Calculated properties

| crystal | symmetry | case | functional | remark | result |
|---|---|---|---|---|---|
| GaAl3O6 | R-3 | F on O's site, site 18f at 0.0 0.31 0.13 | r2SCAN with HSE06 band edges | further charges may be stable | number of unpaired electrons per defect of charge +1 0.00; number of unpaired electrons per defect of charge 0 1 |
| (0001)-oriented gamma-tricalcium phosphate surface | - | outermost layer Ca, subsurface 3 O, from the bulk band edges | r2SCAN meta-GGA | - | ionisation energy 4.8 eV |
| wurtsalt ZnZrN2 | - | C at the N position (C_N), site 1c at 2/3 1/3 0.19 | r2SCAN with HSE06 band edges | further charges may be stable | ZPL energy for electron capture by the 0 charge state 2.51 eV; Franck-Condon shift d_FC for capture of an electron by a center of charge 0 0.51 eV; ⟨ħω⟩ (e⁻ capture, initial q = 0) 54 meV; lower limit on the Huang–Rhys factor for electron capture by a center of charge 0 9.6; classical barrier for nonradiative electron capture in the 0 charge state 1.93 eV; PL peak position for radiative electron capture by the 0 charge state 1.99 eV |
| (10-1)-oriented triclinic Na4CoO4 surface | P-1, #2 | outermost layer Na, subsurface NaO | r2SCAN+U | - | magnetization integrated within the sphere around each topmost O atom 0.41 μB; magnetization integrated within the sphere around each topmost Co atom 2.97 μB |
| (111)-oriented tetragonal ZrCuGa2 surface | P4/mmm, #123 | outermost layer ZrCuGa2, subsurface ZrCuGa2 | r2SCAN meta-GGA | - | displacement of surface gallium atoms away from the middle of the slab 0.09 Å; displacement of surface zirconium atoms away from the middle of the slab -0.10 Å; displacement of surface copper atoms away from the middle of the slab -0.10 Å |
| orthorhombic calcium zirconate | Pnma, #62 | neutral O vacancy (V_O), site 8d at 0.2 0.56 0.7, O-rich | r2SCAN meta-GGA | - | defect formation energy 7.2 eV |
| orthorhombic antimony trioxide | Pccn, #56 | O vacancy (V_O), site 4c at 0.25 0.25 0.52, in the growth that favours it most | r2SCAN with HSE06 band edges | further charges may be stable | formation energy with the Fermi level at midgap 0.36 eV |
| YAlO3 | Pnma | (100) surface, ending in 2 O over Y | r2SCAN meta-GGA | - | energy of occupied surface states above the valence band maximum 0.48 eV; unoccupied surface-state depth (E_c − E_ss) 1.60 eV; directionally averaged tensile surface stress 1.7 N/m |
| bixbyite indium oxide | - | pair made of a H interstitial defect and C at the O position (H_i–C_O) | PBE0 | - | transition level ε(1+/1−) measured from the VBM 2.85 eV |
| Y2ZnS4 | Pnma | Al on Zn's site | r2SCAN with HSE06 band edges | - | zero-phonon energy for hole capture at a centre of charge 0 3.22 eV; lattice reorganization energy λ (h⁺ capture, initial q = 0) 0.23 eV; emission maximum assuming radiative hole capture by a center of charge 0 3.00 eV; photoluminescence linewidth at room temperature for recombination of a valence-band hole with the defect in charge state 0 0.26 eV |
| (100)-oriented orthorhombic antimony selenide surface | - | outermost layer Se, subsurface Sb | r2SCAN+rVV10 | - | directionally averaged tensile surface stress 0.4 N/m |
| ZnTi0.375Ge0.625O3 | R-3, #148 | random mixed crystal | HSE06 hybrid DFT | - | calculated fundamental gap including spin–orbit effects 4.82 eV |